Calculated properties

1. amorphous InGaZnO4, O atom (bonded to 1 In and 2 Zn; 3.50 Å from the defect) at an O vacancy (charge +2; the missing O was bonded to 2 In and 1 Zn; nearest metals Zn at 2.0 Å, In at 2.1 Å, In at 2.3 Å, Zn at 2.7 Å and Zn at 3.1 Å): r2SCAN meta-GGA (remark: such values missed their lab check; a learned potential made the glass) C_Q(¹⁷O) 4.31 MHz, asymmetry parameter of the nuclear quadrupole interaction 0.26